hybrid DFT (HSE06) run on GaAl₂As₃ (I4̄m2) finished: theoretical energy gap = 2.10 eV
DFT (PBEsol) run on LaPdSn (P6₃/mmc) (remark: without LO-TO splitting) finished: maximum zone-center phonon frequency (no LO-TO splitting) = 177 cm^-1
LAK run on BaLa₂Co (R3m) (remark: doubtful: it includes the strain energy of another functional's geometry) finished: ΔEf = 0.17 eV/atom
DSH+SOC run on KNaCdS₂ (P2/c) finished: theoretical Eg (direct) = 3.943 eV
DFT (PBEsol) run on Cs₃RbAu₂P₂ (Pm) finished: mean atomic volume = 32.6 Å3/atom
hybrid DFT (HSE06) run on K₃TaS₂Se₂ (Fmm2) finished: theoretical energy gap = 3.17 eV
PET-OMat-S (machine-learned potential) run on MgSc₂Pt₂ (Immm) finished: mean atomic volume = 19.1 Å3/atom
hybrid DFT (HSE06) run on CaAl₂Sb₂ (R3̄m), in the CaAl₂As₂ lattice finished: theoretical Eg (direct) = 1.941 eV
AM05+SOC run on PdCu₄Sn (F4̄3m) finished: electronic density of states near the Fermi level (within about 0.2 eV) = 0.489 states/eV per atom
r2SCAN+SOC run on LiBa₂AgBr₆ (R3) finished: mean atomic volume = 32.1 Å3/atom
GFN1-xTB (tight binding) run on Ga4N3As (P3m1), +1.5% biaxial strain in the (10-10) plane finished: mean atomic volume = 15.9 Å3/atom
hybrid DFT (HSE06) run on Au₂In₂SeS₃ (Cm) finished: lowest zone-centre optic mode frequency (negative when imaginary) = 48.78 cm^-1
SCAN+rVV10 run on CaScTiPt₂ (I4̄m2) finished: ΔEf = -1.09 eV/atom
DFT (PBEsol) run on Hf₆NbCr₂In₃ (Cmmm) finished: electronic density of states near the Fermi level (within about 0.4 eV) = 0.771 states/eV per atom, polycrystalline shear modulus in the Voigt-Reuss-Hill approximation = 56.64 GPa, aggregate Young's modulus Y (VRH) = 147.8 GPa, highest Γ-point phonon frequency of the simulation cell = 221.7 cm^-1, mixing enthalpy with respect to P4/mmm Hf₂CrIn and P4/mmm Hf₂NbIn = 17.79 meV per atom, Poisson's ratio (Voigt–Reuss–Hill average) = 0.305
rVV10 run on Ti2Ge (P4/nmm) (remark: doubtful: it includes the strain energy of another functional's geometry) finished: total energy with respect to the P6̄2m structure = 28.40 meV per atom
DFT (PBEsol) run on CoTiNi₂N (P4/mmm), in the CoPtNi₂N lattice (remark: doubtful) finished: net spin moment = 0.13 μB per atom